With MGGAC, we obtain for monoclinic Ca4PdIn (C2/c) a calculated band gap of 0.00 eV. With r²SCAN, we obtain for the rhombohedral Sc4RhPd2Ga(10-10) surface (R-3m) (5.3-Å-thick slab) a calculated band gap of 0.00 eV. With HSE06, we obtain for the tetragonal RbClF(100) surface (I4/mmm) (7.9-Å-thick slab) a calculated band gap of 3.96 eV. With r2SCAN+D3(BJ), we obtain for monoclinic scandium dioxide (C2/m) a calculated band gap of 3.96 eV. With HSE06, we obtain for a (101) thin film of Ti5Sb3 (thickness ~7 Å, Nb replacing the outermost Ti atoms) a calculated band gap of 0.00 eV. Calculations on the tetragonal TiVZn4(110) surface (P4/mmm) (5.8-Å-thick slab) with r²SCAN yield a calculated band gap of 0.00 eV. Calculations on the rhombohedral AgCu2Al4(10-11) surface (R-3m) (12.0-Å-thick slab) with HSE06 yield a calculated band gap of 0.00 eV. With r2SCAN+rVV10, we obtain for the tetragonal VNi(110) surface (P4/nmm) (10.4-Å-thick slab) a calculated band gap of 0.00 eV.